DFT results

1. TaCl3I⁻ + Cl dissociation channel of electron attachment to an isolated TaCl4I molecule: B2GP-PLYP-D3(BJ)//ωB97X-D3(BJ) (remark: not checked against measurements) 0 K thermochemical limit for the reaction 1.79 eV
2. dissociative electron attachment to gas-phase H3PO3 forming OH⁻ and HOPHO, parent molecule: phosphonic acid: r2SCAN-D4//ωB97X-D3(BJ) (remark: not checked against measurements) 0 K thermochemical limit for the reaction 3.20 eV
3. gas-phase PH2⁺ production via e⁻ + PH2(OH) → PH2⁺ + OH + 2e⁻: CCSD(T)//ωB97X-D3(BJ) (remark: not checked against measurements) 0 K thermochemical limit for the reaction 13.54 eV
4. the gas-phase dissociative ionization e⁻ + IrO4 → IrO3⁺ + O + 2 e⁻: PBE0-D3(BJ)//ωB97X-D3(BJ) (remark: not checked against measurements) 0 K thermochemical limit for the reaction 13.03 eV
5. the gas-phase dissociative electron attachment e⁻ + GeCl2(NMe2)2 → GeCl(NMe2)2⁻ + Cl: B2GP-PLYP-D3(BJ)//ωB97X-D3(BJ) (remark: not checked against measurements) 0 K thermochemical limit for the reaction 1.67 eV
6. ion-pair process e⁻ + W(CO)4(PH3) → [W(CO)4]⁻ + [PH3]⁺ + e⁻ (gas phase): r2SCAN-D4//ωB97X-D3(BJ) (remark: not checked against measurements) 0 K thermochemical limit for the reaction 9.14 eV
7. formation of the loosely bound complex InCl(OH2)⁻ and a free Cl atom by DEA to InCl2(OH2) in the gas phase: r2SCAN-D4//ωB97X-D3(BJ) (remark: not checked against measurements) 0 K thermochemical limit for the reaction 1.71 eV
8. the gas-phase dissociative electron attachment e⁻ + PF2Cl → PFCl + F⁻: CCSD(T)//ωB97X-D3(BJ) (remark: not checked against measurements) 0 K thermochemical limit for the reaction 1.97 eV
9. gas-phase dissociative ionization e⁻ + BMe(NMe2) → B(NMe2) + CH3⁺ + 2 e⁻: r2SCAN-D4//ωB97X-D3(BJ) (remark: not checked against measurements) 0 K thermochemical limit for the reaction 13.24 eV
10. gas-phase ion-pair formation e⁻ + FeCpCl(CO) → FeCp(CO)⁺ + Cl⁻ + e⁻: B2GP-PLYP-D3(BJ)//ωB97X-D3(BJ) (remark: not checked against measurements; a ground state's spin is unsure) 0 K thermochemical limit for the reaction 6.88 eV
11. the gas-phase dissociative ionization e⁻ + AlMe2(NSi2H6) → AlMe2 + NSi2H6⁺ (rearranged) + 2 e⁻: r2SCAN-D4//ωB97X-D3(BJ) (remark: not checked against measurements) 0 K thermochemical limit for the reaction 10.69 eV
12. the gas-phase ion-pair formation e⁻ + CH3CF2CH3 → CH3CF2⁺ + CH3⁻ + e⁻, parent molecule: 2,2-difluoropropane: B2GP-PLYP-D3(BJ)//ωB97X-D3(BJ) (remark: not checked against measurements) 0 K thermochemical limit for the reaction 11.75 eV